Computed values

Q: What does DFT (PBEsol) give for a (001) thin film of RbAgS3 (~10 Å thick, indexed on the ordered crystal's axes, outermost S replaced by O)?
A: The calculated lowest direct band-gap energy E_dir is 1.358 eV.

Task: estimate the HSE06 hybrid DFT result for the (010) surface of K2CdSbH in P21/m, #11 (7.2 Å thick film).
Answer: calculated lowest direct band-gap energy E_dir 1.844 eV

Q: What does TASK give for the (001) surface of BaSnF6 in Fm-3m, #225 (9.1 Å thick film)?
A: The calculated lowest direct band-gap energy E_dir is 8.050 eV.

Task: estimate the HSE06 hybrid DFT result for the (001) surface of Sr3SeTe2 in Immm, #71 (13.8 Å thick film).
Answer: calculated lowest direct band-gap energy E_dir 2.363 eV

Q: What does HSE06 hybrid DFT give for the (010) surface of RbAu2AsS4 in I222, #23 (11.8 Å thick film)?
A: The calculated lowest direct band-gap energy E_dir is 2.697 eV.

Task: estimate the HSEsol result for a two-dimensional crystal of HfSeTe in Cm, #8 (2L).
Answer: calculated lowest direct band-gap energy E_dir 0.358 eV

Q: What does HSEsol give for MgInBr3 in Pnma?
A: The calculated lowest direct band-gap energy E_dir is 3.072 eV.

Q: What does rev-vdW-DF2 give for ordered Sn0.5Ge0.5Se0.625Te0.375 in Pm, #6?
A: The calculated lowest direct band-gap energy E_dir is 0.435 eV.